First-principles data

crystal  symmetry  system  functional  remark  result
a-HfO$_{2}$ slab with 6.7 surface OH per nm²  -  full inhibitor layer of pentanenitrile (bound by BuCN + H* → C5H10N*), surface cell area 1.19 nm², 3.3 molecules nm⁻²  rev-vdW-DF2//r2SCAN+rVV10  r2SCAN+rVV10 missed its lab check on layers' densities and losses; one patch of a glass that a learned potential made; this layer may not form  mean ΔE$_{r}$ per molecule -1.23 eV; reaction energy of re-inserting the least stable molecule into the layer -1.16 eV
reaction of the HF$_{2}$⁻ anion with Si(OH)F$_{2}$–OSi(OH)$_{3}$ (model compound for SiO$_{2}$) that cleaves the Si–O linkage in water  -  3 extra explicit H2O, [etchant] = 1 M, associative pathway  LC-ωPBE-D3(BJ)/SMD//B3LYP-D4  this method missed its lab check; in ωB97M-V/SMD it lies below a neighboring minimum, so is no barrier from that side  G(TS3, H transfer) − G(isolated reactants) at 25 °C 1.4 kJ/mol; Gibbs free energy of the fourth transition state (Si-O bond cleavage) relative to the separated reactants at 25 °C 2.7 kJ/mol
hexagonal Ir$_{3}$La$_{7}$  P6$_{3}$mc  geometry optimized at the r²SCAN level  hybrid DFT (HSE06)  -  Sharvin conductance per unit area through the (0001) plane 0.296 ×10¹⁵ S/m²; Sharvin conductance per unit area through the (10-10) plane 0.227 ×10¹⁵ S/m²; Sharvin conductance per unit area through the (11-20) plane 0.228 ×10¹⁵ S/m²; Sharvin conductance per unit area through the (10-11) plane 0.282 ×10¹⁵ S/m²
Si-terminated NbSi$_{2}$(10-12) slab with P substituted at one Si site 0.4 Å below the surface  -  -  RPBE on rescaled rev-vdW-DF2 geometries  the same calculation in rev-vdW-DF2 missed its lab check on pure metals  substitution energy E$_{sub}$ with PH$_{3}$ gas minus 3/2 H$_{2}$ as the P reservoir and solid Si as the Si reservoir -0.73 eV; E$_{segr}$ from a like site at 4.1 Å depth to this site (negative if exothermic) -0.71 eV
amorphous InGaZnO4  -  Ga atom (bonded to 5 O; 3.78 Å from the defect) at an O vacancy (charge +2; the missing O was bonded to 2 In and 1 Zn; nearest metals Zn at 2.1 Å, In at 2.2 Å, In at 2.4 Å, Ga at 3.1 Å and Ga at 3.4 Å)  LAK on r2SCAN geometries  such values missed their lab check; a learned potential made the glass  NQCC C_Q for Ga-71 21.6 MHz
gas-phase dissociative electron attachment e⁻ + SiH3(OMe) → SiH2(OMe) + H⁻  -  -  CCSD(T)//ωB97X-D3(BJ)  not checked against measurements  thermochemical reaction threshold ΔE(0 K) 3.22 eV
vacancy-compensated La-doped ZrO$_{2}$ (monoclinic, P21/c) with 12.5% La on cation sites and 3.12% vacancies on O sites  -  on a (001) polar-phase template at +2% epitaxial strain, in its own energetically favored orientation, one Zr$_{28}$La$_{4}$O$_{62}$ quasirandom configuration  HSE06 on r2SCAN+rVV10 geometries  not checked against measurements  theoretical energy gap (counting any defect levels) 5.11 eV
the gas-phase dissociative ionization e⁻ + InMe3(NMe3) → InMe2(NMe3) + CH3⁺ + 2 e⁻  -  -  PBE0-D3(BJ)//ωB97X-D3(BJ)  not checked against measurements  thermochemical reaction threshold ΔE(0 K) 12.73 eV